compound; space group; system; functional; remark; surface energy [J/m2]
dicalcium manganate (Ca2MnO4); Pbam; (010) facet, film 4.6 angstroms in thickness; PBEsol+U; doubtful: it includes the strain energy of another functional's geometry; 1.81